Calculated properties

1. Ga1 In1 O3 (space group R32), -1.5% isotropic strain within the (0001) plane: PBE strain energy 6.145 meV atom⁻¹, direction-averaged in-plane stress σ_ip (positive for tension) -5.457 GPa
2. Al1 Sb1 Zr6 (space group C2/m), +2% isotropic strain within the (001) plane: SevenNet-l3i5 (machine-learned potential) strain energy 4.057 meV atom⁻¹, direction-averaged in-plane stress σ_ip (positive for tension) 1.471 GPa
3. PbO, sheet, +0.5% uniaxial strain along a shortest lattice vector: SevenNet-0+D3(BJ) (machine-learned potential) strain energy 0.099 meV atom⁻¹, 2D uniaxial stress σ (positive in tension) 0.189 N/m
4. antiperovskite Cr₃GaN, biaxially strained by +2% in the (001) plane, cell otherwise fixed: PET-OMat-S (machine-learned potential) strain energy 11.46 meV atom⁻¹, direction-averaged in-plane stress σ_ip (positive for tension) 7.515 GPa
5. Fe1 Ni1 Pd1 Pt1 (space group Pmmm), -1.2% isotropic strain within the (010) plane: EAM (force field) strain energy 2.162 meV atom⁻¹, direction-averaged in-plane stress σ_ip (positive for tension) -2.296 GPa
6. As1 Ga3 Sb2 (space group I4̄m2), +1.5% isotropic strain within the (001) plane: LDA strain energy 3.078 meV atom⁻¹, direction-averaged in-plane stress σ_ip (positive for tension) 1.336 GPa
7. Cd2 O7 Ta2 (space group Fd3̄m), uniaxial [110] strain of +3%: PBEsol strain energy 7.429 meV atom⁻¹, σ_uniaxial (tensile > 0) 6.349 GPa
8. In5 Sn1 (space group R32), +1% isotropic strain within the (0001) plane: PBE+SOC (remark: doubtful) strain energy 0.671 meV atom⁻¹